With harmonic transition-state theory on r²SCAN+rVV10//rev-vdW-DF2, we obtain for the CH2CHCHC* → CHCHCHC* + H* step on the (101) face of Al/Cu-terminated θ-CuAl2 (remark: the same calculation in rev-vdW-DF2 missed its lab check on barriers; the surface itself rearranges) a log10(kf/s⁻¹) at 200 °C of 3.2, a log10(kf/s⁻¹) at 300 °C of 5.0 and a log10(kf/s⁻¹) at 400 °C of 6.3. Calculations on the reaction Si2H6* → 2 SiH3* on Ir(111) precovered with 2.5 Me-amd per nm² (1.61 nm² cell, Me-amd: N,N'-dimethylacetamidinate) with harmonic transition-state theory on RPBE//rev-vdW-DF2 (remark: it may split as it lands; the path may rise further; only an estimate, as no saddle converged; the reactant is unbound in this method, so this means little) yield a log10(kf/s⁻¹) at 200 °C of -2.4, a log10(kf/s⁻¹) at 300 °C of -0.1 and a log10(kf/s⁻¹) at 400 °C of 1.5. With harmonic transition-state theory on r²SCAN+rVV10//rev-vdW-DF2, we obtain for the reaction Ru(C2H5)Cp(CO)2* → Ru(C2H5)(CO)2* + (Cp)* on Ru(0001) precovered with 10.1 O per nm² (1.59 nm² cell) (remark: the same calculation in rev-vdW-DF2 missed its lab check on clean surfaces' barriers; a lower path may have been missed; DFT didn't follow the whole path; may be too fast, as any rise to the separated fragments isn't counted) a log10(kf/s⁻¹) at 200 °C of -6.1, a log10(kf/s⁻¹) at 300 °C of -2.3, a log10(kf/s⁻¹) at 400 °C of 0.3 and a log10 of the reactive uptake coefficient at 300 °C, excluding site blocking by the layer of -7.3. With harmonic transition-state theory on rev-vdW-DF2, we obtain for SiH3CH3* → SiH2CH3* + H* on Ni/Si-terminated NiSi(111) with 1.3 iPr-amd per nm² (1.54 nm² cell, iPr-amd: N,N'-diisopropylacetamidinate) (remark: this method missed its lab check on clean surfaces' barriers; an adsorbed state may be short-lived; only an estimate, as no saddle converged) a log10(kf/s⁻¹) at 200 °C of 9.9, a log10(kf/s⁻¹) at 300 °C of 10.2 and a log10(kf/s⁻¹) at 400 °C of 10.4. With harmonic transition-state theory on r²SCAN+rVV10//rev-vdW-DF2, we obtain for the decomposition of chemisorbed or physisorbed CH3CCC to surface-bound CH2CCC and H on Co/Si-terminated CoSi2(110) (remark: the same calculation in rev-vdW-DF2 missed its lab check on barriers) a log10(kf/s⁻¹) at 200 °C of 6.9, a log10(kf/s⁻¹) at 300 °C of 7.9, a log10(kf/s⁻¹) at 400 °C of 8.6 and a log10 of the reverse rate constant in s⁻¹ at 300 °C, per site at unit coverages of 9.6. With harmonic transition-state theory on rev-vdW-DF2, we obtain for Ru(CO)4(ads) → Ru(CO)3(ads) + CO(ads) on RuAl(100) (Al termination, H precoverage 13.0 nm⁻²) (supercell area of 1.07 nm²) (remark: this method missed its lab check on clean surfaces' barriers; the layer rearranges into a higher form than its reference, and a lower one may exist; it may split as it lands; the saddle has no imaginary mode on a rigid slab; may be too fast, as any rise to the separated fragments isn't counted) a log10(kf/s⁻¹) at 200 °C of 11.8, a log10(kf/s⁻¹) at 300 °C of 11.9 and a log10(kf/s⁻¹) at 400 °C of 12.0. With harmonic transition-state theory on optB88-vdW//rev-vdW-DF2, we obtain for HCOOH* → HCO* + OH* on N(CH3)2-precovered Mo(110) (4.5 N(CH3)2/nm²) (supercell area of 1.12 nm²) (remark: the same calculation in rev-vdW-DF2 missed its lab check on clean surfaces' barriers; the layer rearranges into a higher form than its reference, and a lower one may exist) a log10(kf/s⁻¹) at 200 °C of 7.9, a log10(kf/s⁻¹) at 300 °C of 8.7, a log10(kf/s⁻¹) at 400 °C of 9.3 and a log10 of the reverse rate constant in s⁻¹ at 300 °C, per site at unit coverages of -2.8. Calculations on the reaction Zr(CH3O)(MeCp)2(CH3)* + H* → Zr(CH3O)(MeCp)2* + CH4* on Si-terminated ZrSi2(021) (axes c < a < b) with harmonic transition-state theory on r²SCAN+rVV10//rev-vdW-DF2 (remark: the same calculation in rev-vdW-DF2 missed its lab check on barriers; the saddle is only one stage's, and another may be higher; DFT didn't follow the whole path) yield a log10 of the site-normalized forward rate constant in s⁻¹ at unit coverages, 200 °C of -5.3, a log10 of the site-normalized forward rate constant in s⁻¹ at unit coverages, 300 °C of -1.9, a log10 of the site-normalized forward rate constant in s⁻¹ at unit coverages, 400 °C of 0.4 and a log10 of the reverse rate constant in s⁻¹ at 300 °C, per site at unit coverages of -5.3. Calculations on the reaction Mo((CH3)3CN)2(N(CH3)2)2* → Mo(CH3C(CH2)(CH3)N)((CH3)3CN)(N(CH3)2)2* + H* on Si-terminated tetragonal MoSi2(112) precovered with 3.6 I per nm² (supercell area of 1.65 nm²) with harmonic transition-state theory on rev-vdW-DF2 (remark: this method missed its lab check on clean surfaces' barriers; the barrier may be too high, as the path starts above the reactants' lowest state; may be too fast, as any rise to the separated fragments isn't counted) yield a log10(kf/s⁻¹) at 200 °C of -6.2, a log10(kf/s⁻¹) at 300 °C of -2.8 and a log10(kf/s⁻¹) at 400 °C of -0.4. With harmonic transition-state theory on optB88-vdW//rev-vdW-DF2, we obtain for the reaction Ni(CH2CHCH2)(Cp)* → Ni(Cp)* + CH2CHCH2* on Al/Ni-terminated NiAl(110) precovered with 12.8 Al per nm² (0.94 nm² cell) (remark: the same calculation in rev-vdW-DF2 missed its lab check on clean surfaces' barriers; the surface itself rearranges; the barrier may be far too high, as the path may not begin at the reactant's lowest pose; may be too fast, as any rise to the separated fragments isn't counted) a log10(kf/s⁻¹) at 200 °C of -3.0, a log10(kf/s⁻¹) at 300 °C of -0.1 and a log10(kf/s⁻¹) at 400 °C of 1.9. With harmonic transition-state theory on rev-vdW-DF2, we obtain for the decomposition of chemisorbed or physisorbed CH2CCH2 to surface-bound CH2CCH and H on Hf/N-terminated HfN(100) (remark: this method missed its lab check on barriers) a log10(kf/s⁻¹) at 200 °C of 2.8, a log10(kf/s⁻¹) at 300 °C of 4.7, a log10(kf/s⁻¹) at 400 °C of 6.1, a log10 of the reverse rate constant in s⁻¹ at 300 °C, per site at unit coverages of 4.4 and a log10 of the reactive sticking probability at 300 °C of 0.0. With harmonic transition-state theory on optB88-vdW//rev-vdW-DF2, we obtain for splitting of chemisorbed AlH2I into adsorbed AlHI and a hydrogen adatom on Al-terminated Ni2Al3(10-11) (remark: the same calculation in rev-vdW-DF2 missed its lab check on barriers) a log10(kf/s⁻¹) at 200 °C of 7.1, a log10(kf/s⁻¹) at 300 °C of 8.1, a log10(kf/s⁻¹) at 400 °C of 8.8, a log10 of the reverse rate constant in s⁻¹ at 300 °C, per site at unit coverages of 9.0 and a log10 of the reactive sticking probability at 300 °C of 0.0. With harmonic transition-state theory on rev-vdW-DF2, we obtain for the dissociation of adsorbed SiI3OH into adsorbed SiI3 and OH on the Si-terminated Mo5Si3(110) surface (remark: this method missed its lab check on barriers; an adsorbed state has a lower form, perhaps behind a barrier; the path may rise further; only an estimate, as no saddle converged) a log10(kf/s⁻¹) at 200 °C of 10.5, a log10(kf/s⁻¹) at 300 °C of 10.9 and a log10(kf/s⁻¹) at 400 °C of 11.2. Calculations on the surface reaction Si2H6(ads) → 2 SiH3(ads) on Si-terminated tetragonal WSi2(112) with 12.9 O per nm² coadsorbed (supercell area of 1.24 nm²) with harmonic transition-state theory on optB88-vdW//rev-vdW-DF2 (remark: the same calculation in rev-vdW-DF2 missed its lab check on clean surfaces' barriers; the surface itself rearranges; may include a further rebuilding of the surface; only an estimate, as no saddle converged) yield a log10(kf/s⁻¹) at 200 °C of -18.9, a log10(kf/s⁻¹) at 300 °C of -13.2, a log10(kf/s⁻¹) at 400 °C of -9.2, a log10 of the reverse rate constant in s⁻¹ at 300 °C, per site at unit coverages of -12.7 and a log10 of the reactive uptake coefficient at 300 °C, excluding site blocking by the layer of -23.4. With harmonic transition-state theory on RPBE//rev-vdW-DF2, we obtain for the elementary step CCF3* + * → CCF2* + F* on Rh(100) a log10(kf/s⁻¹) at 200 °C of 2.1, a log10(kf/s⁻¹) at 300 °C of 4.0, a log10(kf/s⁻¹) at 400 °C of 5.4 and a log10 of the reverse rate constant in s⁻¹ at 300 °C, per site at unit coverages of 5.4. Calculations on the reaction SiH2I2* → SiHI2* + H* on Si-terminated C54-TiSi2(111) precovered with 3.7 N(CH3)2 per nm² (1.36 nm² cell) with harmonic transition-state theory on r²SCAN+rVV10//rev-vdW-DF2 (remark: the same calculation in rev-vdW-DF2 missed its lab check on clean surfaces' barriers; it may split as it lands) yield a log10(kf/s⁻¹) at 200 °C of 2.5, a log10(kf/s⁻¹) at 300 °C of 4.4 and a log10(kf/s⁻¹) at 400 °C of 5.8.